Calculated properties

PBEsol, harmonic predicts that Ru2ZnSi [Fm-3m] (element: Zn) has a Zn RMS thermal displacement per Cartesian direction at 298 K from PBEsol of 0.065 Å.